DFT results

r²SCAN+rVV10 gives trigonal GeSb₄Te₇ a zz component of the Ge electric-field-gradient tensor in its principal axis system of 0.53 ×10²¹ V/m², an absolute value of eQV_zz/h at the germanium nucleus of 2.51 MHz and a highest Ge NQR frequency of 0.419 MHz.